First-principles data

[DFT (r2SCAN)] Ag3Al (space group Pmmn), (100) surface, 6.9 Å film: mean distance to the nearest neighbour = 2.825 Å, distance between the film's outermost nuclei = 4.732 Å, shortest distance between two atoms = 2.800 Å
[DFT-PBEsol] LaRu2P2(101) slab (space group I4/mmm), 3.8 Å thick layer: mean distance to the nearest neighbour = 2.418 Å, distance between the film's outermost nuclei = 2.408 Å, shortest distance between two atoms = 2.267 Å
[DFT-PBEsol] Ta2NbN3(10-10) slab (space group P-62m), 9.0 Å thick layer: mean distance to the nearest neighbour = 2.030 Å, distance between the film's outermost nuclei = 8.075 Å, shortest distance between two atoms = 1.958 Å
[DFT-PBEsol] Al2S3 (space group R-3c), (10-10) surface, 5.2 Å film: mean distance to the nearest neighbour = 2.196 Å, distance between the film's outermost nuclei = 5.541 Å, shortest distance between two atoms = 2.123 Å
[DFT-PBE] ordered Hf0.5Ti0.5Si2(001) slab (space group C2/m), 14.5 Å thick layer: mean distance to the nearest neighbour = 2.510 Å, distance between the film's outermost nuclei = 12.78 Å, shortest distance between two atoms = 2.357 Å
[DFT-PBE] SnPbSi3CGe4(010) slab (space group Cm), 3.9 Å thick layer: mean distance to the nearest neighbour = 2.242 Å, distance between the film's outermost nuclei = 3.629 Å, shortest distance between two atoms = 1.780 Å
[DFT-PBEsol] TiSi (space group Cmmm), (100) surface, 3.6 Å film: mean distance to the nearest neighbour = 2.661 Å, distance between the film's outermost nuclei = 2.006 Å, shortest distance between two atoms = 2.661 Å
[DFT-PBE] ZrMoN2(11-20) slab (space group P-6m2), 4.5 Å thick layer: mean distance to the nearest neighbour = 2.055 Å, distance between the film's outermost nuclei = 3.048 Å, shortest distance between two atoms = 2.025 Å
[DFT-PBE] IrPtO4(100) slab (space group Cmmm), 9.7 Å thick layer: mean distance to the nearest neighbour = 1.994 Å, distance between the film's outermost nuclei = 8.898 Å, shortest distance between two atoms = 1.969 Å
[DFT-PBEsol] matlockite-type SrFBr (space group P4/nmm), (100) surface, 4.2 Å film: mean distance to the nearest neighbour = 2.619 Å, distance between the film's outermost nuclei = 3.381 Å, shortest distance between two atoms = 2.404 Å
[DFT-PBEsol] Zr2Ni(101) slab (space group I4/mcm), 4.0 Å thick layer: mean distance to the nearest neighbour = 2.493 Å, distance between the film's outermost nuclei = 2.460 Å, shortest distance between two atoms = 2.423 Å
[DFT-PBE] Ga2AlNAs2 (space group Imm2), (010) surface, 7.7 Å film: mean distance to the nearest neighbour = 2.187 Å, distance between the film's outermost nuclei = 6.466 Å, shortest distance between two atoms = 1.932 Å
[PBE+D3(BJ)] Bi2Te2Se (space group R3m), sheet, 1 monolayer: mean distance to the nearest neighbour = 3.018 Å, height between the outermost atoms = 7.447 Å, lattice constant a = 4.277 Å
[PBE+D3(BJ)] Janus SnSSe (space group P3m1), sheet, 1 layer: mean distance to the nearest neighbour = 2.643 Å, height between the outermost atoms = 3.088 Å, lattice constant a = 3.747 Å
[DFT-PBEsol] CoNiCu2(100) slab (space group I-4m2), 5.3 Å thick layer: mean distance to the nearest neighbour = 2.435 Å, distance between the film's outermost nuclei = 3.541 Å, shortest distance between two atoms = 2.412 Å
[DFT (LDA)] Hf3TiC4 (space group R-3m), (11-20) surface, 8.0 Å film: mean distance to the nearest neighbour = 2.165 Å, distance between the film's outermost nuclei = 6.373 Å, shortest distance between two atoms = 2.034 Å